Formula  Symmetry  System  Method  Electronic density of states near the Fermi level (within about 0.4 eV) [states/eV per atom]
La<sub>2</sub>AuZnSiGe  P-6m2  1/1 superlattice  PBEsol  0.672
NbSiC<sub>2</sub>  Pmc2<sub>1</sub>  -  HSE06  0.293
PtSn4-type IrSn<sub>4</sub>  -  -  mBEEF  0.331
HfZrSiGeSe<sub>8</sub>  P2  2/2 superlattice  r²SCAN  0.186